Computed values

| formula | space group | method | remark | highest-frequency Γ mode without LO–TO splitting [cm-1] |
|---|---|---|---|---|
| monoclinic FePtNi | C2 | EAM (force field) | without LO-TO splitting | 266 |
| monoclinic IrNi<sub>3</sub>B<sub>2</sub> | C2/m | SevenNet-l3i5 (machine-learned potential) | doubtful: it relaxed to a cell whose proportions differ from the given one's by over 8%; without LO-TO splitting | 626 |
| tetragonal MgWRh<sub>2</sub> | P4/mmm | PET-OMat-S (machine-learned potential) | without LO-TO splitting | 293 |
| tetragonal Hf<sub>4</sub>AlP | P4/mcc | PET-OMAD-S (machine-learned potential) | without LO-TO splitting | 387 |
| orthorhombic AgCu<sub>2</sub>Al | Pmmn | PET-OMat-S (machine-learned potential) | without LO-TO splitting | 283 |
| tetragonal Ir<sub>3</sub>PtAl<sub>4</sub> | P4/mmm | PBEsol | without LO-TO splitting | 429 |
| hexagonal Nb<sub>2</sub>V<sub>3</sub>Al | P6<sub>3</sub>/mmc | PET-MAD-S 1.6 (machine-learned potential) | without LO-TO splitting | 412 |
| rhombohedral Li<sub>2</sub>CaAg<sub>2</sub>P<sub>2</sub> | R-3m | PET-OMat-S (machine-learned potential) | without LO-TO splitting | 383 |
| ScHf3Pt2 | Pmc21 | PET-OMat-S (machine-learned potential) | without LO-TO splitting | 232 |
| YHBrI | P63mc | PET-OMat-S+D3(BJ) (machine-learned potential) | without LO-TO splitting | 1009 |
| tetragonal Zr<sub>2</sub>PtNi<sub>2</sub> | P4/mbm | MACE-MPA-0 (machine-learned potential) | without LO-TO splitting | 248 |
| orthorhombic Mg<sub>2</sub>ScSn<sub>3</sub> | Cmmm | PET-OMat-S (machine-learned potential) | without LO-TO splitting | 203 |
| monoclinic Mg<sub>8</sub>Pt<sub>2</sub>Ni | C2/m | MACE-MPA-0 (machine-learned potential) | without LO-TO splitting | 289 |
| tetragonal Ba<sub>6</sub>CaMg | I4/mmm | PBEsol | without LO-TO splitting | 141 |
| CsInBr3 | R-3 | r2SCAN | without LO-TO splitting | 158 |
| monoclinic Sr<sub>2</sub>Ir<sub>2</sub>Sn | C2/c | PBEsol | without LO-TO splitting | 200 |